4H-CSi, Si-site Ca, Wyckoff 2a site, 4-fold coordinated by C, mean neighbour distance 1.88 Å / HSE06 (remark: this charge state isn't settled) / nearest-neighbour distance dNN of Ca (neighbour: C), charge +2: 2.26 Å / Ca off-site displacement, q = +2: 0.11 Å